At the DFT (r2SCAN) level, Zr2CoSi2 (C2/m) shows a bulk elastic modulus of 160 GPa.
At the DFT (r2SCAN) level, BaMgPF (P4/nmm) shows a bulk elastic modulus of 52 GPa.
At the DFT (r2SCAN) level, Mg17Zn9RuO27 (R3m) shows a bulk elastic modulus of 178 GPa.
According to r²SCAN+rVV10, YOsB4 (Pbam) has a bulk elastic modulus of 247 GPa.
According to DFT (r2SCAN), NaBa3PdO6 (R-3c) has a bulk elastic modulus of 91 GPa.
At the r²SCAN+rVV10 level, TlYSe2 (R-3m) shows a bulk elastic modulus of 46 GPa.
At the DFT (r2SCAN) level, BaSn2O3 (C2/c) shows a bulk elastic modulus of 44 GPa.
At the DFT (r2SCAN) level, Ti3Ni4Sb4 (I-42m) shows a bulk elastic modulus of 125 GPa.